Simulation summary

compound & system & functional & remark & mean distance from C to 3 O neighbours (for the defect's C) [Å] \\
\hline
α-alumina & $\mathrm{Zn_{Al}}$-$\mathrm{C_{Al}}$ pair, C1-symmetric defect with net charge 0 & PBEsol at r2SCAN's lattice & - & 1.299 \\
monoclinic gallium oxide & point defect $\mathrm{C_{i}}$, Cs geometry, charge q = +4 & PBEsol at r2SCAN's lattice & further local modes may be missing & 1.298 \\
low quartz (silica) & $\mathrm{S_{O}}$-$\mathrm{C_{Si}}$ pair, C1-symmetric defect with net charge 0 & PBEsol at r2SCAN's lattice & - & 1.386 \\